Computed values

Calculations on monoclinic IrSe5Y6 in C2/m, monoclinic with r²SCAN yield an interband ε2 (0.5 eV) of 22, an interband ε2 (0.75 eV) of 18, an interband ε2 (1 eV) of 14, an interband ε2 (1.25 eV) of 10, an interband ε2 (1.5 eV) of 9.8 and an interband ε2 (2 eV) of 6.7.
Calculations on NpNi2 in Fd-3m with r²SCAN yield an interband ε2 (3 eV) of 23 and an interband ε2 (5 eV) of 8.8.
Calculations on rhombohedral Ag4InSc2 in R-3m, rhombohedral with r²SCAN yield an interband ε2 (3 eV) of 9.8 and an interband ε2 (5 eV) of 7.0.
With r²SCAN, we obtain for monoclinic Cu4GaZn5 in C2/m, monoclinic an interband ε2 (0.5 eV) of 89, an interband ε2 (0.75 eV) of 71, an interband ε2 (1 eV) of 48, an interband ε2 (1.25 eV) of 31, an interband ε2 (1.5 eV) of 27 and an interband ε2 (2 eV) of 16.
Calculations on tetragonal Ga3SrZn4 in P4/mmm, tetragonal with r²SCAN yield an interband ε2 (3 eV) of 21 and an interband ε2 (5 eV) of 4.8.
With r²SCAN, we obtain for BaCaPd2 in R-3m an interband ε2 (0.5 eV) of 30, an interband ε2 (0.75 eV) of 40, an interband ε2 (1 eV) of 30, an interband ε2 (1.25 eV) of 24, an interband ε2 (1.5 eV) of 19 and an interband ε2 (2 eV) of 9.9.
Calculations on Nb4ZnC3 in P63/mmc with r²SCAN yield an interband ε2 (3 eV) of 17 and an interband ε2 (5 eV) of 9.4.
Calculations on ZrMnAu4 in P4/mmm with r²SCAN yield an interband ε2 (3 eV) of 12 and an interband ε2 (5 eV) of 11.